DFT results

Crystal, Space group, System, Method, Heat of formation [eV atom⁻¹]
SrCrO3, #1, -, r2SCAN+U, -2.61
ReF4, Cmce, -, r2SCAN+rVV10, -2.17
NaMn2F6, #163, -, PBE, -2.48
PdAs2O6, #162, -, HSE06, -1.02
vacancy-ordered double perovskite Rb2HfCl6, Fm-3m, -, HSEsol, -2.17
NaFeCl4, #14, -, r2SCAN+U+rVV10, -1.36
La3TaAs5, #176, without spin polarization, r2SCAN, -1.34
GeSi2O6, #145, -, r2SCAN, -2.58